Calculated properties

[r2SCAN+rVV10] ScBN2 (Pmma), on the lattice of AlBN2: density of states within about 0.2 eV of the Fermi energy = 0.148 states/eV per atom
[WC] CdS (P3121): computed electronic band gap = 0.48 eV [experimental value: CdS (hexagonal, P63mc): band gap = 2.42 eV]
[mBJ] NaSr2Fe2N3 (C2/c): maximum local spin moment = 2.731 μ_B
[HSE06] NaYSSe (R3m): computed electronic band gap = 2.91 eV
[LDA (VWN)] Kr (P63/mmc): electron effective mass = 0.52 m0 [experimental value: Kr (solid, Fm-3m): electron mass = 0.5 m_e (from Wannier series of methyl iodide impurity, impurity absorption spectra)]
[PET-OMat-S (machine-learned potential)] Ir8Ni (I4/mmm) (remark: without LO-TO splitting): highest phonon wavenumber at q = 0 (without LO–TO splitting) = 194 cm⁻¹
[LDA] D022 NbAl3, under +2.25% shear between [100] and [001]: density of states within about 0.2 eV of the Fermi energy = 0.160 states/eV per atom, ⟨v_F⟩ = 2.934 10⁵ m/s, E_strained − E_unstrained = 2.722 meV per atom, shear stress τ = 2.537 GPa
[r2SCAN] LiTiPtGa (F-43m): median energy of optical transitions = 2.744 eV
[r2SCAN] Cu3TeF8 (C222), fixed Ag3TeF8 cell: magnetic moment per atom = 0.00 Bohr magnetons per atom
[GW (G0W0 from PBE)] NiAs-type MgS (P63/mmc): computed electronic band gap = 4.94 eV
[OFR2] BaFeSbO6 (P312), AFM, alternating (0001) planes: magnetic moment per atom = 0.00 Bohr magnetons per atom
[vdW-DF-cx] HfV2N (P4/nmm): density of states within about 0.2 eV of the Fermi energy = 0.821 states/eV per atom